DFT results

Within DFT-r2SCAN, the (123) surface plane of Nb$_{19}$Ge$_{5}$ (space group Pmmm) is found to have a surface energy of 2.13 J/m². MgZrTe2 (space group P63/mmc) was studied in r2SCAN+rVV10, where its volume equals 24.8 Å³ per atom.